Simulation summary

According to HSE06, InAl₃As₄ (P3m1, trigonal) has an average volume per atom of 24 A^3/atom. According to PBEsol, InAl3P2Bi2 (Cmm2) has an average volume per atom of 27 A^3/atom.